TaMoSe4 [P-3m1], Cl substituting for Se (site 2 of 4), 1 in 24
functional: PBE
density of states within about 0.4 eV of the Fermi level: 0.311 states/eV per atom

AgAuNi4Sn4 [Pm], As-for-Sn substitution (As_Sn) (site 2 of 4), 12.5% As doping
functional: PBEsol
density of states within about 0.4 eV of the Fermi level: 0.376 states/eV per atom

Cu3InO2 [R-3m], Mg-for-Cu substitution (Mg_Cu), 1-in-12 replacement
functional: PBE
remark: doubtful
density of states within about 0.4 eV of the Fermi level: 0.174 states/eV per atom

HfNb2O8Zr [I-42m]
functional: PBE
remark: doubtful
density of states within about 0.4 eV of the Fermi level: 0.507 states/eV per atom

H2ScTa [Pmmm], Bi-for-Sc substitution (Bi_Sc), 25% Bi doping, -0.75% biaxial strain in the (001) plane ({001} in the parent tetragonal cell)
functional: optB88-vdW
density of states within about 0.4 eV of the Fermi level: 0.470 states/eV per atom

H4HfZr [Imma], Ta-for-Zr substitution (Ta_Zr) (site 2 of 2), 1-in-4 replacement
functional: PBEsol
density of states within about 0.4 eV of the Fermi level: 0.282 states/eV per atom

LaSbSc [I4/mmm], neutral Sb monovacancy (V_Sb), 30-atom supercell
functional: PBEsol
density of states within about 0.4 eV of the Fermi level: 1.435 states/eV per atom

Bi2Rb [Fd-3m], Cs-for-Rb substitution (Cs_Rb), 1-in-8 replacement
functional: r²SCAN
remark: doubtful
density of states within about 0.4 eV of the Fermi level: 0.414 states/eV per atom